We ran RPBE ΔSCF on r2SCAN+rVV10 geometries on a surface Co atom (bonded to 9 Co, and to Cl of the adsorbate; 0.1 Å above the adsorbate-free surface's top heavy atom; one of 5 alike) beside the adsorbed product of the step AlCl3 → AlCl2* + Cl* on bare Co(0001) surface (adsorbate coverage of 1.19 per nm²) (remark: its lab check passed, but had no case like this; its calibration, in a metal, may not carry over; the product may have lower forms; about the mean of a spin-split line) and found that its Co 2p3/2 core-level binding energy relative to E_F (calibrated against one experimental peak) is 778.07 eV.